DFT results

Compound, Symmetry, System, Method, Remark, Result
Cs28HgZn7P14, R-3, -, hybrid DFT (HSE06), -, calculated band gap 1.51 eV
FePdS, P21/m, -, DFT (r2SCAN), -, magnetic moment 0.00 μB/atom
BaYAlTiO6, Pc, -, DFT (r2SCAN), -, mean atomic volume 11.5 Å³ per atom
Na6Cu3ZrTi2O12, C2/m, -, "HSE06, on the structure from r²SCAN", -, high-frequency dielectric constant 3.92
Ta3VRe2C, Fd-3m, -, "a learned potential, on a structure that the potential relaxed and DFT didn't", -, "volume of the MLFF-optimized structure without DFT optimization 14.56 Å³ per atom; E_f (MLIP energy and geometry, not DFT-relaxed) -0.446 eV atom⁻¹; ML-potential decomposition energy (negative if stable, structure relaxed by the potential and not by DFT) 103 meV/atom"
Ca2AgNi2V3O12, I41/acd, temperature: 300, Boltzmann equation in r²SCAN+U, without scattering by spins, orientation-averaged phonon thermal conductivity at T = 300 K from r²SCAN+U Boltzmann transport calculations 2.39 W/m·K; smallest principal value of the lattice thermal conductivity tensor at 300 K from the Boltzmann transport equation with r²SCAN+U 2.26 W/m·K; κ_lat anisotropy ratio (max/min) at 300 K from BTE calculations using r2SCAN with a Hubbard U correction 1.09
NbO, Pm-3m, -, DFT (r2SCAN), -, rigidity modulus 159 GPa; modulus of elasticity in tension 395 GPa
Ta5Ge3, I4/mcm, -, "r²SCAN, from the Fermi surface", -, average unscreened plasma frequency 3.94 eV
CsSiAsTe, P63mc, -, DFT (r2SCAN), -, magnetic moment 0.00 μB/atom
ScZrRu2, Fm-3m, -, DFT (r2SCAN), -, rigidity modulus 83 GPa; modulus of elasticity in tension 215 GPa
AgInTeSe, I212121, "temperature: 900, bands: hse06, carriers: holes, doping: 19", phonons at Γ and the response to a field (r²SCAN), -, ε_static as supplied to AMSET 12.1; polar phonon effective energy ħω_eff 21 meV
CsHo2Te3, P63/mmc, -, DFT (r2SCAN), -, net transport spin polarization along the majority-spin direction 0.00 %; minimum plasma energy ħω_p over all directions 0.74 eV; maximum plasma frequency over all directions 3.33 eV; resistivity × mean free path (ρλ) 39.8 10⁻¹⁶ Ω m²; ρ0λ along the optimal transport axis 27.2 10⁻¹⁶ Ω m²; resistivity times electron mean free path along the axis where the product is largest 538.4 10⁻¹⁶ Ω m²
Cu2Pt4SiB2S10(120), P2221, -, DFT (r2SCAN), -, work function φ 5.81 eV
GeF4, Cmce, -, optB86b-vdW, -, formation energy per atom -2.41 eV atom⁻¹
Ni2OsIr2, C2/m, -, DFT (r2SCAN), -, mean interband contribution to Im ε between 800 and 2500 nm 81.1; mean absorption cross section per unit volume of a small sphere in water at wavelengths from 700 to 1350 nm 2.2 μm² per μm³; mean absorption cross section per unit volume of a small sphere in water at wavelengths from 400 to 700 nm 6.8 μm² per μm³
Nb2Fe4ZnSn, R-3m, -, hybrid DFT (HSE06), -, calculated band gap 0.00 eV